Calculated properties

Compound & Space group & Functional & Result \\
\hline
orthorhombic BaSrI₂Br₂ & Pmn2₁, No. 31 & r²SCAN+D3(BJ) & orientationally averaged effective hole mass (harmonic average) 0.921 m_e \\
orthorhombic Ca₂C₃ & Pnnm, No. 58 & TASK & orientationally averaged effective hole mass (harmonic average) 1.403 m_e \\
monoclinic MgBi₂F₈ & C2/m, No. 12 & HSE06+D3(BJ) & orientationally averaged effective hole mass (harmonic average) 1.719 m_e; isotropic shear modulus μ (Hill approximation) 26.75 GPa; Hill-averaged Young's modulus 71.29 GPa; frequency of the highest optical mode at Γ in the computed cell 541.4 1/cm; Poisson's ratio from the Hill-averaged bulk and shear moduli 0.333 \\
trigonal Si₄Se₇S & P3m1, No. 156 & rVV10 & orientationally averaged effective hole mass (harmonic average) 0.413 m_e; isotropic shear modulus μ (Hill approximation) 24.24 GPa; Hill-averaged Young's modulus 60.42 GPa; frequency of the highest optical mode at Γ in the computed cell 449.4 1/cm; mixing energy relative to SiS₂ and SiSe₂ in the P3̄m1 structure 7.475 meV/atom; Poisson's ratio from the Hill-averaged bulk and shear moduli 0.246 \\